Calculated properties

## MnIrPtAu (Pmmm, no. 47)
LDA (VWN) results
density of states within about 0.4 eV of the Fermi level: 0.922 states/eV per atom
largest spin moment on one atom: 3.577 μB

## Au₂InBi₂Sb (P-4m2, no. 115)
OFR2 results
density of states within about 0.4 eV of the Fermi level: 0.429 states/eV per atom

## niobium disulfide (NbS₂) (P6₃/mmc, no. 194), on the lattice of NbSe2
optB86b-vdW results
density of states within about 0.4 eV of the Fermi level: 0.662 states/eV per atom

## Ni₃WB₄ (Cm, no. 8)
DFT-HSE06 results
density of states within about 0.4 eV of the Fermi level: 0.277 states/eV per atom
highest zone-centre vibration of the computed cell: 788.5 cm⁻¹
energy of mixing from WB and NiB in the Cmcm structure: 100.8 meV/atom

## TiMo₃S₆Te₂ (P3m1, no. 156), +1.5% biaxial strain in the (0001) plane
r2SCAN+D3(BJ) results
density of states within about 0.4 eV of the Fermi level: 0.196 states/eV per atom
energy relative to the unstrained cell: 6.312 meV/atom
mean in-plane stress, positive in tension: 3.268 GPa

## Au₄Al (I4/m, no. 87)
DFT-r2SCAN results
density of states within about 0.4 eV of the Fermi level: 0.270 states/eV per atom

## NiSiP2 (C2)
DFT (LDA) results
density of states within about 0.4 eV of the Fermi level: 0.403 states/eV per atom

## SrNbO₃ (R-3c, no. 167)
DFT (LDA) results
density of states within about 0.4 eV of the Fermi level: 0.250 states/eV per atom